DFT results

| formula | method | remark | ΔE_seg (reference: most stable solute site in bulk Ru, negative = segregation favored) [eV] |
|---|---|---|---|
| W diffusion along the (11-22)[1-100] symmetric tilt grain boundary in hcp Ru | DFT-r2SCAN | this method missed its lab check | -0.16 |